Calculated properties

When TiMo₃N₂ in Imm2, #44 is calculated with PET-MAD-S 1.6 (machine-learned potential), the lowest q = 0 optical phonon frequency ν_opt (minus sign if imaginary) is 157.1 cm^-1. When NiCu₂Al in P3m1, #156 is calculated with DFT (PBE), the lowest q = 0 optical phonon frequency ν_opt (minus sign if imaginary) is 92.04 cm^-1. We ran PBE+D3(BJ) on TaSnSe₄ in P2/m, #10 and found that its lowest q = 0 optical phonon frequency ν_opt (minus sign if imaginary) is 29.07 cm^-1. When FeCu₃ in P4/mmm, #123 is calculated with SevenNet-l3i5 (machine-learned potential), the lowest q = 0 optical phonon frequency ν_opt (minus sign if imaginary) is 107.4 cm^-1. When Co₃Cu₂ in Immm, #71 is calculated with MEAM (force field), the lowest q = 0 optical phonon frequency ν_opt (minus sign if imaginary) is 107.8 cm^-1. When Ti₅MoN₆ in C2/m, #12 is calculated with PET-OMat-S (machine-learned potential), the lowest q = 0 optical phonon frequency ν_opt (minus sign if imaginary) is -123.8 cm^-1. We ran DFT-LDA on BaAg₂TiS₄ in I222, #23 and found that its lowest q = 0 optical phonon frequency ν_opt (minus sign if imaginary) is 38.76 cm^-1. We ran DFT (PBE) on CoCuAl in F4̄3m, #216 and found that its lowest q = 0 optical phonon frequency ν_opt (minus sign if imaginary) is 204.0 cm^-1. When Cd5Se4Te in I-4m2 is calculated with bond-order (force field), the lowest q = 0 optical phonon frequency ν_opt (minus sign if imaginary) is 42.45 cm^-1. When ordered AlP₀.₅As₀.₅ in R3m, #160 is calculated with DFT (PBEsol), the lowest q = 0 optical phonon frequency ν_opt (minus sign if imaginary) is 85.15 cm^-1. When MgCdZn2O4 in Amm2 is calculated with DFT (PBEsol), the lowest q = 0 optical phonon frequency ν_opt (minus sign if imaginary) is 49.13 cm^-1. When Hf₄CN in Cmmm, #65 is calculated with DFT (PBEsol), the lowest q = 0 optical phonon frequency ν_opt (minus sign if imaginary) is 44.87 cm^-1. When Ag₂CuSn in Pmmn, #59 is calculated with PET-MAD-S 1.6 (machine-learned potential), the lowest q = 0 optical phonon frequency ν_opt (minus sign if imaginary) is 49.51 cm^-1. When CoAgAl₂ in P4/mmm, #123 is calculated with PET-OMat-S (machine-learned potential), the lowest q = 0 optical phonon frequency ν_opt (minus sign if imaginary) is 81.24 cm^-1. We ran PET-OMat-S (machine-learned potential) on Ni3Cd2Sn2 in C2/m and found that its lowest q = 0 optical phonon frequency ν_opt (minus sign if imaginary) is 69.35 cm^-1. We ran MACE-MPA-0 (machine-learned potential) on AlInO₃ in R3c, #161 and found that its lowest q = 0 optical phonon frequency ν_opt (minus sign if imaginary) is 139.5 cm^-1. When ordered Sc₀.₈In₀.₂N in I4/mmm, #139 is calculated with PET-OMat-S (machine-learned potential), the lowest q = 0 optical phonon frequency ν_opt (minus sign if imaginary) is 108.3 cm^-1. We ran PET-OMat-S (machine-learned potential) on ordered MnSe₀.₅Te₀.₅ in R3m, #160 (remark: not the ground state) and found that its lowest q = 0 optical phonon frequency ν_opt (minus sign if imaginary) is 37.25 cm^-1. When SnZnSe₂ in R3m, #160 is calculated with SevenNet-l3i5+D3(BJ) (machine-learned potential), the lowest q = 0 optical phonon frequency ν_opt (minus sign if imaginary) is 30.58 cm^-1. We ran EAM (force field) on Ni₂AuAg in C2/m, #12 and found that its lowest q = 0 optical phonon frequency ν_opt (minus sign if imaginary) is 91.35 cm^-1. When TiTaAl₂ in Pmmm, #47 is calculated with DFT (PBEsol), the lowest q = 0 optical phonon frequency ν_opt (minus sign if imaginary) is 92.16 cm^-1. We ran MACE-MPA-0 (machine-learned potential) on TaNbC in P3m1, #156 and found that its lowest q = 0 optical phonon frequency ν_opt (minus sign if imaginary) is 133.2 cm^-1. When AuSbTe₂ in R3m, #160 is calculated with MACE-MPA-0 (machine-learned potential), the lowest q = 0 optical phonon frequency ν_opt (minus sign if imaginary) is 43.61 cm^-1. When CaMgC2N4 in C2/m is calculated with DFT (PBEsol), the lowest q = 0 optical phonon frequency ν_opt (minus sign if imaginary) is 170.2 cm^-1 and the ε∞ (isotropic average) is 3.455.